{"formula": "S-substitutional Re in freestanding ML 2H-MoS2", "xc": "rev-vdW-DF2", "remark": "such values missed their lab check", "ε(+1/0) − Ev [eV]": 0.14, "donor ionization energy (+1/0) [eV]": 1.58, "(+1/0) charge transition level relative to the vacuum level [eV]": -6.02, "acceptor ionization energy (0/−1) [eV]": 1.78, "Ec − ε(0/−1) [eV]": -0.05, "(0/-1) charge transition level relative to the vacuum level [eV]": -4.38}
{"formula": "gaseous In(SH)⁺", "case": "doublet, cation of: (sulfanyl)indium", "xc": "ωB97X-D3(BJ)", "zero-point energy EZP [eV]": 0.221}
{"formula": "amorphous HfSiO4", "case": "one H2 molecule, at one cell's bottleneck, in a ring of 2 Hf, 4 Si and 6 O atoms, centred 1.89 Å from the nearest atom of the undisturbed glass, closest contact H to O 2.26 Å", "xc": "r2SCAN on r2SCAN+rVV10 geometries", "remark": "not checked against measurements; a learned potential made the glass", "bottleneck energy of the easiest permeation path through the glass, relative to the permeant in vacuum [eV]": 0.82, "diffusion activation energy ED (maximum along the most favourable pathway through the glass, measured from the most stable site) [eV]": 0.80}
{"formula": "gaseous SiF3(O2CH)", "case": "name: trifluoro(formato)silane", "xc": "binary-encounter-Bethe (BEB) theory on Hartree-Fock orbitals with an ωB97M-V threshold", "remark": "not checked against measurements", "total electron impact ionisation cross-section at 100 eV [Å²]": 8.70, "total electron impact ionisation cross-section at 200 eV [Å²]": 7.99, "total electron impact ionisation cross-section at 500 eV [Å²]": 5.26, "total electron impact ionisation cross-section at 1000 eV [Å²]": 3.34}